First-principles data

Crystal; Space group; Functional; Unit-cell parameter a [Å]; Lattice constant c [Å]
WTaSSe₃; P3m1; rVV10; 3.395; 12.80